Simulation summary

YNbSn(100) surface [P4/nmm] (d_slab = 10.4 Å) was studied in HISS, where its workfunction equals 3.8 eV.
Within GGA-PBEsol, the (110) surface of Ta3W5 [P4/mmm] (6.8 Å film) is found to have a workfunction of 4.9 eV.
A (110) film of MnFe₂PdNi₂ (≈7-Å-thick layer) was studied in GGA-PBEsol, where its workfunction equals 4.6 eV.
The (110) surface of W4Rh5Zn [P4/mmm] (7.8 Å film) was studied in GGA-PBEsol, where its workfunction equals 4.8 eV.
Within GGA-PBEsol, TiRuSi(010) surface [Pnma] (d_slab = 3.9 Å) is found to have a workfunction of 4.4 eV.
Within rMS-RPBEl, the (110) surface of FePd2Au [P4/mmm] (3.9 Å film) is found to have a workfunction of 4.8 eV.
PtAu(100) surface [Cmmm] (d_slab = 9.7 Å) was studied in DFT-LDA, where its workfunction equals 5.2 eV.
Y₆RuRh₅(010) surface [Cmmm] (d_slab = 7.2 Å) was studied in r²SCAN+SOC, where its workfunction equals 3.8 eV.
Within GGA-PBEsol, Ni₈SnAs₂(001) surface [P-1] (d_slab = 12.0 Å) is found to have a workfunction of 4.9 eV.
Y₄ZnGa₃(010) surface [Imm2] (d_slab = 4.3 Å) was studied in r2SCAN meta-GGA, where its workfunction equals 3.1 eV.
Within GGA-PBEsol, BaPdSiGe₂(100) surface [I4mm] (d_slab = 6.8 Å) is found to have a workfunction of 3.7 eV.
Sc₂Se(10-10) surface [P6₃/mmc] (d_slab = 9.2 Å) was studied in DFT-LDA, where its workfunction equals 3.2 eV.
A (110) film of CV2 (about 7 Å thick, with Cr for the outermost V) was studied in r2SCAN meta-GGA (remark: doubtful), where its workfunction equals 3.7 eV.
Within r2SCAN meta-GGA, LaRh₄Sn₆(001) surface [I-42m] (d_slab = 14.4 Å) is found to have a workfunction of 4.7 eV.
The (010) surface of ScCr2Te4 [C2/m] (9.9 Å film) was studied in GGA-PBEsol, where its workfunction equals 4.6 eV.
A (100) film of V₅Mo₂ (≈9-Å-thick layer, film plane {332} in the underlying cubic frame, outermost V exchanged for Ta) was studied in MS-PBEl, where its workfunction equals 3.5 eV.